Calculated properties

Formula	Space group	System	Method	Electronic DOS in a window of about ±0.4 eV centered on the Fermi energy [states/eV per atom]
Ru5Rh	Pmm2, no. 25	Ag at the Rh position (Ag_Rh), 25% Ag-doped	vdW-DF-cx	0.954